* amorphous In-Zn-O with In:Zn = 1:3, Zn atom (with a share of the trapped electrons; neighbours O at 1.96 and 1.98 Å; nearest metal Zn at 2.53 Å; 1.5 Å from the defect) at an O vacancy (charge 0; the missing O was bonded to 4 Zn; nearest metals Zn at 1.2 Å, Zn at 1.5 Å, Zn at 2.6 Å, Zn at 3.0 Å and Zn at 3.0 Å): r²SCAN (remark: such values missed their lab check; a learned potential made the glass; it may ionize in a larger cell; includes a lasting rearrangement of the glass) ⁶⁷Zn quadrupolar coupling constant C_Q 39.3 MHz, electric field gradient asymmetry parameter 0.30
* O monovacancy close to the am-SiO2/beta-Ga2O3(-201) heterointerface, 3.0 Å into the β-Ga2O3 layer from interface 2, site with 4 gallium neighbours: HSE (remark: one site in one model; a metastable level; this method missed its lab check) (+1/0) charge-state transition level above the valence-band edge of β-Ga2O3 2.68 eV, transition level below conduction band of β-Ga2O3 (+1/0) 1.52 eV, defect level (+1/0) above EV of a-SiO2 3.06 eV, conduction band minimum of amorphous SiO2 minus the (+1/0) charge transition level 4.41 eV
* monoclinic HfO2 (space group P21/c), In on Hf's site next to interstitial H, net spin 0 μB at charge 0 and 1 μB at charge -1: HISS (remark: one charge is never the lowest (negative U); the host also self-traps holes; such values missed their lab check) Eem for hole capture at q = -1 (vertical, if radiative) 5.24 eV
* surface reaction SiI2CH2CHCH2_ads → SiICH2CHCH2_ads + I_ads on CoSi2(110), Co/Si termination: harmonic transition-state theory on rev-vdW-DF2 (remark: this method missed its lab check on barriers; the surface itself rearranges) log10 of the reverse reaction rate per site in s⁻¹ at unit coverages and 300 °C 10.5
* InGaZnO4 (amorphous, low density, 4.75 g/cm³), O atom (neighbours In at 2.08 Å (which has 4 O), In at 2.09 Å (5 O), In at 2.13 Å (3 O); 2.43 Å from the defect) at an O vacancy (charge 0; the missing O was bonded to 2 In and 1 Ga; nearest metals In at 1.5 Å, Ga at 1.7 Å, Zn at 2.5 Å, In at 2.7 Å and Ga at 3.0 Å): LAK with a full core hole on r2SCAN geometries (remark: such values missed their lab check; a learned potential made the glass; includes a lasting rearrangement of the glass) shift in the O K-edge absorption threshold with respect to the same atom without the defect 0.08 eV, shift in the center of gravity of the O K-edge absorption relative to the same atom without the defect -0.29 eV
* reaction (CH3)2NNH2* → N(CH3)2* + NH2* on Ru(0001) precovered with 3.1 Me-amd per nm², 1.59 nm² cell, Me-amd: N,N'-dimethylacetamidinate: harmonic transition-state theory on rev-vdW-DF2 (remark: this method missed its lab check on clean surfaces' barriers; the barrier may be too high, as the path starts above the reactants' lowest state; may be too fast, as any rise to the separated fragments isn't counted) log10 of the forward rate coefficient in s⁻¹ at 200 °C 1.9, log10 of the forward rate coefficient in s⁻¹ at 300 °C 3.7, log10 of the forward rate coefficient in s⁻¹ at 400 °C 5.0, log10(reaction probability per collision from the gas) at 300 °C, site blocking by the layer ignored -11.3
* clean m-WO3(001), etch step *W + *OH + HF(g) → *W-F + H2O(g) (HF turning OH into H2O; once the site has reacted with 1 HF), simulation cell with a 1.08 nm² cross-section parallel to the surface: r2SCAN+rVV10 (remark: not checked against measurements; a better way to the gas may need less; the barrier may be largely the molecule's release from another site) overall energy barrier, desorption included (largest energy rise from any state to any later state) 2.24 eV
* wurtzite ZnO(10-10) face after fluorination to 11.9 F atoms per nm², C atom (bonded to 3 H and C; one of 2 alike) of intact adsorbed acetylacetone (enol), surface coverage 0.75 nm⁻²: PBEsol ΔSCF on r2SCAN+rVV10 geometries (remark: its lab check passed, but had no case like this; the surface is metastable, as it has a lower form; at best metastable, as a reacted form is lower; a bond of the surface opens) C 1s core ionization energy (relative to the vacuum level of the surface with no adsorbate, calibrated using one experimental peak) 291.33 eV
* GaN, B_Ga-Mn_Ga complex, charge -1, spin 5/2, about C1 symmetry, nucleus: Ga with 4 N at 1.90 to 1.96 Å, 3.24 Å from the atom with the most spin: HSE (remark: the isotropic part lacks core polarization) smallest-magnitude principal value of the ⁶⁹Ga hyperfine tensor 8.21 MHz, ⁶⁹Ga A-tensor eigenvalue of intermediate magnitude 8.94 MHz, ⁶⁹Ga principal hyperfine coupling constant (largest in magnitude) 10.3 MHz
* interstitial O near the interface of amorphous SiO2 on amorphous InGaZnO4, 5.7 Å into the amorphous InGaZnO4 from interface 1, bonded to 1 In + 1 O + 1 Zn at charge +2, bonded to 2 Ga + 1 In + 1 Zn at charge -2: r²SCAN (remark: one site in one model; the defect moves or rebonds away from this site; not converged with the cell's size; an unsure charge correction; its depth differs with its charge; the same calculation in HSE06 missed its lab check) defect effective U parameter centered on charge state +1 -0.15 eV
* otherwise H-terminated Si(110), reaction SnH3* + H* → SnH2* + H2(g) (elimination from an adsorbed fragment; the group's H leaves with the other site's H) at two bonded surface atoms (Si-SnH3 and Si-H), calculated in a cell of 1.25 square nanometers: HSE06-D3(BJ)//r2SCAN+rVV10 (remark: not checked against measurements) ΔEr (to separated products, best site found) 1.40 eV
* amorphous In-Ga-Zn-O (In:Ga:Zn = 1:1:4), In atom (with a share of the trapped electrons; neighbours O at 2.06, 2.09 and 2.13 Å; nearest metal Zn at 2.76 Å; 1.78 Å from the defect) at an O vacancy (charge 0; the missing O was bonded to 1 In and 2 Zn; nearest metals Zn at 1.6 Å, Zn at 1.7 Å, In at 1.8 Å, Zn at 2.8 Å and In at 3.0 Å): HSE06 on r2SCAN geometries (remark: such values missed their lab check, which had only other elements; a learned potential made the glass; the sign means little, as η is near 1) ¹¹⁵In NQCC (C_Q) -166 MHz, electric field gradient asymmetry parameter 0.94